the reaction BH2OC(CH3)(CHC(CH3)(O))* → acac* + BH2* on Ru(10-11), acac: acetylacetonate by optB88-vdW//rev-vdW-DF2 (remark: not checked against measurements) -> ΔE of reaction with adsorbates at infinite separation -0.20 eV